Computed values

B3LYP-D4/C-PCM predicts that the second intermediate in the aqueous cleavage of the Zr-O bond of Zr(OSiH3)2(OH)-OSiH3 (a cluster model of a silicate of Zr) by HF with H3O⁺ (3 further explicit waters, etchant at 1 mol/L, its parts already together, a path on which the metal first binds the new group; at this point: with the bond whole and a new group other than water on the metal) has an interatomic distance r(Zr-O) for the bond to the departing group of 1.980 Å, a new Zr–F bond length of 1.979 Å and a ∠(new bond, bond to LG) of 98 °.
r²SCAN on r²SCAN+rVV10 geometries predicts that a surface Si atom (bonded to 3 N, and to P of the adsorbate; 0.2 Å above the adsorbate-free surface's top heavy atom) beside intact adsorbed PH3 on adsorbate-free β-Si3N4(10-10) (θ = 0.76 nm⁻²) has a ground-state q_Bader(Si) of 3.00 e and a QTAIM charge of Si in the presence of the core hole, including the hole's charge of 2.72 e.
rev-vdW-DF2 predicts that the reaction CH3OH* → CH3* + OH* on Ru(0001) precovered with 1.9 (MeCp) per nm² (simulation cell of 1.59 nm² in the surface plane) (remark: not checked against measurements) has a ΔEr (each adsorbed species calculated separately) of -0.97 eV.
RPBE on r²SCAN geometries predicts that vacancy-mediated Sc diffusion in RuAl in #221 (substitutional on the Al site, paired with an Al vacancy, chemical potentials limited by the elemental phases or spontaneous vacancy formation, competing compounds neglected) (remark: the same calculation in r2SCAN missed its lab check; a structure wasn't relaxed in its final electronic state; an upper bound; the vacancy wasn't relaxed in its final electronic state; diffusion in real samples may be far faster) has a diffusion activation energy at the equilibrium vacancy concentration under Ru-rich conditions of 5.16 eV and a diffusion activation energy at the equilibrium vacancy concentration under Al-rich conditions of 6.43 eV.
RPBE+D4 gives Mn diffusion along the coherent interface of Cu(111) with two sheets of h-BN (1:1 lattice match, 0° rotation, strains of 0.7% and 0.7% in BN) (remark: the same calculation in r2SCAN missed its lab check; an idealized interface) a ΔE for moving the solute from its most stable bulk Cu site to the segregation site (negative = downhill) of -0.15 eV.
r²SCAN+rVV10 gives the reaction O-SiH2(NHtBu)* + NH2 → O-SiH(NHtBu)* + NH3 (hydrogen abstraction by a radical; following O-H* + SiH2(NHtBu)2 → O-SiH2(NHtBu)* + tBuNH2; the grafted Si is bonded to one O of the surface) on SiO2(101) (α-cristobalite, 4.9 single silanols/nm²) (periodic cell with a 1.63 nm² cross section) (remark: not checked against measurements; no other adsorption site was searched) a pre-reaction adsorption energy (negative = energetically favorable) of -0.51 eV.
PBEsol gives silver atoms randomly occupying aluminum lattice sites in Al in #225 (concentration of 2.9 per 100 host sites) a root mean square deviation (RMSD) of atomic positions from the lattice sites of 0.01 Å and a largest principal strain against the equal-volume perfect lattice in any cell, good to 2 points of 0.4 %.
PBE0-D3(BJ)/SMD//B3LYP-D4 with 12 explicit outer waters predicts that the conversion of [WO(OH)3(H2O)2] to [WO(H3SiO4)(OH)2(H2O)2] in water with uptake of H4SiO4 and release of H2O (ligand, in any protonation state: silicate) (remark: not checked against measurements, and ωB97M-V/SMD's mean absolute error on binding constants is 2.5 log units) has a base-10 logarithm of the equilibrium constant at 25 °C of 2.2.
HSE06 predicts that the Al–Ag complex (Al_Zn–Ag_Zn) in wurtzite ZnO in #186 (charge +1, spin 1/2, about C1 symmetry, nucleus: Zn with 4 O at 1.95 to 2.03 Å, 3.35 Å from the atom with the most spin) (remark: the isotropic part lacks core polarization) has a ⁶⁷Zn A-tensor principal value closest to zero of -6.61 MHz, a ⁶⁷Zn HFC tensor eigenvalue of intermediate magnitude of -7.68 MHz and a ⁶⁷Zn principal hyperfine coupling constant (largest in magnitude) of -10.0 MHz.
optB88-vdW//rev-vdW-DF2 gives H transfer to the surface (SiH3CH3* → SiH2CH3* + H*) on the Si-terminated (112) slab of tetragonal MoSi2 with a preadsorbed I layer of 5.6 atoms nm⁻² (simulation cell of 1.24 nm² in the surface plane) (remark: the same calculation in rev-vdW-DF2 missed its lab check on clean surfaces' barriers; the barrier may be far too high, as the path may not begin at the reactant's lowest pose; the surface itself rearranges; the layer rearranges into a higher form than its reference, and a lower one may exist; the search may have missed a lower arrangement of the layer) a TS energy vs. gas-phase reactant of 0.78 eV.
harmonic transition-state theory on rev-vdW-DF2 predicts that the reaction Ni(acac)* + H* → Ni* + Hacac* on Al-terminated Ni2Al3(10-11) (Hacac: acetylacetone (enol), acac: acetylacetonate) (remark: this method missed its lab check on barriers; the barrier may be far too high, as the path may not begin at the reactant's lowest pose; only an estimate, as no saddle converged) has a log10 of the forward rate constant in s⁻¹ at 200 °C, per site at unit coverages of -8.4, a log10 of the forward rate constant in s⁻¹ at 300 °C, per site at unit coverages of -4.6, a log10 of the forward rate constant in s⁻¹ at 400 °C, per site at unit coverages of -2.0 and a log10 of the reverse rate constant in s⁻¹ at 300 °C, per site at unit coverages of 3.9.
transition-state theory on r²SCAN+rVV10 gives a single W adatom at an A step (with a square microfacet) of Ag(111) (remark: this method missed its lab check on barriers; the adatom is metastable, as it's lower once it enters or rearranges the surface) a hop frequency per pathway along the bottom of the step at 25 °C of 960000 s⁻¹, a hop frequency per pathway along the bottom of the step at 100 °C of 1.8e+07 s⁻¹, a hop frequency per pathway along the bottom of the step at 250 °C of 5.3e+08 s⁻¹ and a hop frequency per pathway along the bottom of the step at 400 °C of 3.4e+09 s⁻¹.
r²SCAN with semicore states gives an O atom (bonded to 2 In and 2 Zn at 1.98 to 2.23 Å) in a-In-Zn-O (cation ratio In:Zn = 1:2) (non-defective cell, melt-quench realization 6) (remark: such values missed their lab check; a learned potential made the glass) an electric quadrupole coupling constant C_Q of the O-17 nucleus of 4.42 MHz.
HSE06-D3(BJ)//r²SCAN+rVV10 gives the etch step (*GeH)(*Si)2Si(OH) + H2O(g) + H2O(g) → (*Si)2Si(OH)2 + *GeH2 + H2O(g) (H2O breaking the Si-Ge dimer bond, with a second H2O as the proton's relay) on Si0.5Ge0.5(100)(2×1) with two H per dimer (one on each atom) (reactant geometry at Si: r(Si–O) = 1.66, r(Si–Si) = 2.35 and 2.36, r(Si–Ge) = 2.47 Å, scissile bond 2.47 Å, A_cell = 1.22 nm²) (remark: its k-points omit Γ, so the gap may be too wide; one random arrangement of the alloy) a calculated electronic band gap of the thin slab prior to the step, with surface states included of 2.01 eV, a vacuum-referenced highest occupied eigenvalue of the slab prior to the step of -5.20 eV, a lowest unoccupied level of the slab relative to the vacuum level before reaction of -3.19 eV, a calculated band gap Eg of the thin slab after reaction (surface states included, any gas-phase product removed) of 2.11 eV, a vacuum-aligned highest occupied level of the product slab, free of gaseous products of -5.24 eV and a vacuum-referenced energy of the slab's lowest unoccupied state after reaction and desorption of any volatile product of -3.12 eV.
r²SCAN+rVV10 predicts that the band of the O-H stretch of hydrogen-bonded OH bonded to two Hf (one mode per cell) at the reacting site after the step N-H* + SiMe3(NMe2) → N-SiMe3* + HNMe2 on aminated monoclinic HfO2(001), with 3.8 bridging NH2 and 3.8 bridging OH per nm² (1.1 nm² cell) (remark: the product may have lower forms) has a mean bond distance of the stretching bonds of 1.000 Å, a longitudinal interatomic force constant (Cartesian IFC) of the bond of 32.1 eV/Å² and a HB length (H...O) of 1.67 Å.
r²SCAN predicts that Si on La's site in hexagonal La2O3 in P-3m1 (charge +1, nearly C3v symmetry, local vibrational mode: the 2nd highest of 3, mostly of atoms other than the defect's Si) has a mode kinetic energy fraction on O at 1.68 Å from the defect's Si of 0.48, a fraction of the mode's kinetic energy on an O atom 1.65 Å from the defect's Si (largest fraction among 3 such atoms) of 0.15, a fraction of the mode's kinetic energy on an O atom 1.65 Å from the defect's Si (2nd largest fraction among 3 such atoms) of 0.15, a proportion of the vibrational mode's kinetic energy carried by an O neighbour 1.65 Å away from the Si of the defect (3rd greatest share of 3 such neighbours) of 0.15 and a fractional contribution of the defect's silicon atom to the kinetic energy of the mode of 0.06.